Q: What does LC-ωPBE-D3(BJ)/SMD//B3LYP-D4 give for the aqueous cleavage of the Si-O bond of SiF-O at a corner of the cube Si8O12, whose other corners bear H (a cluster model of SiO2) by H3PO4 (1 M etchant, 3 more waters treated explicitly, associative channel) (remark: this method missed its lab check; the change with temperature is unreliable)?
A: The log10 of the Eyring rate per bond in s⁻¹ (80 °C, 1 mol/L of etchant) is 0.9.

Task: estimate the HSE result for monoclinic P21/c HfO2 co-doped with Al (12.5%) and W (6.25%) on the cation sublattice (no applied stress, one SQS realization with cell contents Hf26Al4W2O64) (remark: not checked against measurements).
Answer: mean optical permittivity 4.25